According to DFT-r2SCAN, an O atom (bonded to 3 In and 1 Ga; 3.92 Å from the defect) at interstitial H (charge +1; as a hydroxyl; nearest metals Zn at 2.3 Å, Ga at 2.5 Å, Zn at 2.6 Å, Ga at 2.7 Å and Zn at 3.4 Å) in InGaZnO4 with an amorphous structure (remark: such values missed their lab check; a learned potential made the glass) has an electric quadrupole coupling constant C_Q of the O-17 nucleus of 3.53 MHz and an asymmetry parameter η of the electric field gradient tensor of 0.10. According to DFT-PBEsol, a cluster of 4 Ir atoms on TiN(111) where the next N layer is replaced in full by NH (lowest-energy geometry found, no chemical reaction with the support) (remark: the same calculation in r2SCAN+rVV10 missed its lab check; rests on an intact structure that is metastable against reacting with the surface; an idealized termination) has an Eb/n relative to isolated adatoms (positive = attractive) of 0.64 eV, a ΔE for detaching one adatom to infinite separation on the surface of 1.46 eV, a formation energy per atom relative to the bulk metal of 3.30 eV, a mean adsorption energy per atom relative to free atoms (positive = exothermic) of 5.07 eV and a splitting energy into 2-atom + 2-atom adsorbed clusters of 2.63 eV. At the DFT-PBEsol level, rock salt AlN with Mg on 16.7% of the cation sites and Ti on 16.7% of the cation sites (stress-free, one quasi-random Al32Mg8Ti8N48 cell) (remark: the same calculation in r2SCAN+rVV10 missed its lab check) shows a total energy relative to the wurtzite structure of 24.6 meV per formula unit. At the ωB97M(2)//PBE0-D3(BJ) level, the gas-phase reaction SiHMe3 + NH3 → SiHMe2(NH2) + CH4 (remark: not checked against measurements; the barrier from the reactants' complex may be much higher) shows an apparent enthalpy barrier of the single step at 298 K, relative to infinitely separated reactants of 214.5 kJ mol⁻¹. According to DFT-HSE06, interstitial Hf in B4 ZnO (most stable configuration on the diffusion path) (remark: not checked against measurements) has a lowest principal value of the force dipole tensor at defect charge q = +4, Fermi level at the top of the valence band (positive when it dilates the crystal) of 20.5 eV, a middle of the three eigenvalues of the elastic dipole P, charge state q = +4, Fermi level pinned at the VBM, P > 0 for expansion of 30.2 eV and a largest eigenvalue of the defect force-dipole tensor at charge +4, with the Fermi level at the valence band edge (positive when the defect expands the lattice) of 32.4 eV. At the PBEsol on r2SCAN geometries level, Zn diffusion via vacancies in TaSi2 (space group P6222) (Si-site substitutional–vacancy pair, vacancy also on the Si site) (remark: not checked against measurements) shows an impurity–vacancy binding energy (positive if attractive) of -0.06 eV. At the HSE06 on r2SCAN+rVV10 geometries level, m-Hf0.5Zr0.5O2 (P21/c) (εxx = εyy = -3% referred to the polar phase's (001) plane, this phase's own lowest-energy orientation, one SQS realization, Hf16Zr16O64) (remark: not checked against measurements) shows a calculated band gap of 5.46 eV. At the a collision-limit estimate on r2SCAN-D4//PBE0-D3(BJ) level, the gas-phase reaction AlEt3(CO) → AlEt3 + CO (remark: not checked against measurements) shows a log10 k∞ (s⁻¹), upper bound, 200 °C of 12.4. According to r2SCAN+rVV10, a van der Waals stack of 8 MoSe2 monolayers in AbA BcB CaC AbA BcB CaC AbA BcB registry (anion positions in capital letters, lowest atomic plane first) (remark: not checked against measurements) has a per-interface interlayer cohesive energy of 21.81 meV Å⁻². At the r2SCAN + transition-state theory with a kT/h prefactor level, regular Si-O bond near the a-La2O3/a-SiO2 interface (2.7 Å into the amorphous SiO2 from interface 1, total charge 0, reaction: Si-O + a free H atom → Si• + H-O) (remark: one path at one site in one model; an end point may not be fully relaxed; may include a change elsewhere in the stack; more than one step, with one saddle converged; not checked against measurements) shows a log10(k_rev/s⁻¹) with zero-point energy correction at 125 °C of 9.3 and a log10(k_rev/s⁻¹) with zero-point energy correction at 400 °C of 11.0. According to harmonic transition-state theory on rev-vdW-DF2, the reaction TaH2(Cp)* → TaH(Cp)* + H* on N-terminated ε-TaN(10-11) (remark: this method missed its lab check on barriers; the barrier may be too low, as DFT didn't follow the whole path) has a log10 of the forward rate coefficient in s⁻¹ at 200 °C of 7.4, a log10 of the forward rate coefficient in s⁻¹ at 300 °C of 8.5, a log10 of the forward rate coefficient in s⁻¹ at 400 °C of 9.2 and a lg(k_rev/s⁻¹) at 300 °C, site-normalised, unit coverages of 7.9. At the RPBE-D3//r2SCAN+rVV10 level, InMe3 adsorbed on fluorinated monoclinic HfO2(-111), with 18.3 F per nm² (molecularly adsorbed at 0.76 per nm²) (remark: not checked against measurements; partly dissociated, with a bond stretched by over 18%; the surface is metastable, as it has a lower form; at best metastable, as a reacted form is lower in r2SCAN+rVV10; a bond of the surface opens) shows an E_ads (negative for stable adsorption) of -0.44 eV. According to scalar-relativistic LDA, an isolated system of one neutral molybdenum atom and one neutral iodine atom (lowest-energy electronic solution found, vs. two non-interacting atoms) (remark: not checked against measurements) has an interaction energy ΔE_int at 2.4 Å of -3.331 eV. According to LAK on r2SCAN geometries, a Ga atom (bonded to 5 O; 2.43 Å from the defect) at interstitial H (charge -1; as a hydroxyl; nearest metals Ga at 2.4 Å, Zn at 2.5 Å, Zn at 2.5 Å, Zn at 2.6 Å and Zn at 3.0 Å) in gallium zinc oxide (amorphous, 1 Ga per 2 Zn) (remark: such values missed their lab check; a learned potential made the glass; it may ionize in a larger cell; metals trap two of the electrons, and in HSE06 such forms are almost never as stable as charge +1) has a nuclear quadrupole coupling constant C_Q of ⁷¹Ga of -27.2 MHz. According to r2SCAN+rVV10//rev-vdW-DF2, CH3C(CH2)(CH3)NH2(a) → CH3C(CH)(CH3)NH2(a) + H(a) on the Ni(111) facet (remark: the same calculation in rev-vdW-DF2 missed its lab check) has an activation barrier relative to the adsorbed reactant of 0.48 eV. At the harmonic transition-state theory on rev-vdW-DF2 level, MoO(NH3)Cl_ads → MoOCl_ads + NH3_ads on Mo2N(001) (β phase, Mo/N surface termination) (remark: this method missed its lab check on barriers; the program warned about an electronic state) shows a lg(k_rev/s⁻¹) at 300 °C, site-normalised, unit coverages of 6.2. At the PBEsol ΔSCF on r2SCAN geometries level, an O atom (bonded to 2 Hf at 1.96 to 2.03 Å with an angle of 112°; 4.9 Å into the amorphous HfO2 from the electrode's outer plane) in a stack of Ru(0001)/a-HfO2/Ru(0001) (remark: atoms' shifts narrowly missed their lab check; one small model of the interface; the stack has a lower, rebuilt form; the shift's zero is unsure by a few tenths of an eV) shows an O 1s core-level shift with respect to the mean binding energy in a-HfO2 3–5.5 Å from the metal of -0.89 eV, an O 1s BE shift excluding final-state screening, referenced to the mean line of the amorphous HfO2 region 3 to 5.5 Å from the metal of -0.61 eV and a final-state contribution to the O 1s core-level shift relative to the mean line in amorphous HfO2 3 to 5.5 Å from the metal of -0.28 eV. According to DFT-HSE06, oxygen-vacancy–hydrogen complex near the interface of an amorphous Al2O3 film on amorphous InGaZnO4 (6.6 Å deep in a-InGaZnO4, measured from interface 2) (remark: one site in one model; the passivant doesn't stay bonded at the defect; this method missed its lab check) has an isotropic In-115 hyperfine coupling constant of the atom with the largest spin density, charge state +2 of 3966.6 MHz. At the ωB97X-D3(BJ) level, gaseous SiHEt2⁺ (singlet, cation of: diethylhydridosilicon) shows a zero-point vibrational energy of 3.811 eV. According to HSE06 on r2SCAN geometries, an extra Al atom in hydrogenated amorphous silicon, with 10% H (charge +1, mean over cells) (remark: not checked against measurements; a learned potential made the glass; a saddle is unconfirmed; an electronic state is unsure) has an Em (10 Å, from lowest-energy site) of 2.34 eV. According to r2SCAN+rVV10, the etch step (*C)3Si(OH) + H2O(g) + H2O(g) → (*C)2Si(OH)2 + *CH + H2O(g) (H2O breaking the Si-C back bond, with a second H2O as the proton's relay) on SiC (4H polytype, (0001) surface, one OH on every top Si) (0.98 nm² surface cell) (remark: on the hexagonally stacked one of this polytype's two terraces) has a highest occupied level of the slab relative to the vacuum level before reaction of -5.79 eV, a slab LUMO energy vs. vacuum before the reaction step of -3.01 eV, a position of the slab's highest occupied electronic level after the step and loss of any gaseous product (vacuum level set to zero) of -5.78 eV and a lowest unoccupied eigenvalue of the reacted slab, referenced to the vacuum level, with no gas-phase products present of -3.05 eV. At the DFT-PBEsol level, layered hexagonal (held flat) Al0.75Sc0.25N with Mg on 6.25% of the cation sites and compensating vacancies on 2.08% of the N sites (stress-free, one quasi-random Al33Sc12Mg3N47 cell) (remark: not checked against measurements) shows an a lattice parameter of 3.423 Å and a c-axis lattice constant of 4.247 Å. At the ωB97X-D3(BJ) level, gaseous AlMe3(OMe2) (name: (dimethyl ether)trimethylaluminium) shows a center-to-ligand Al-C separation of 1.975 Å, a r(Al-O) of 2.020 Å, a θ(C–Al–C) of 117 ° and an angle C-Al-O of 100 °. At the PBEsol + a Boltzmann size-effect model level, SnAgLi2 (space group F-43m) (Fuchs–Sondheimer p = 0, no grain-boundary scattering, averaged over orientations) (remark: not checked against measurements; its bulk resistivity comes from a calculation that missed its lab check) shows a thin-film resistivity at 295 K and 5 nm thickness of 19.3 μΩ·cm, a thin-film resistivity at 295 K and 10 nm thickness of 14.1 μΩ·cm, a thin-film resistivity at 295 K and 20 nm thickness of 11.2 μΩ·cm and a thin-film resistivity at 295 K and 50 nm thickness of 9.47 μΩ·cm.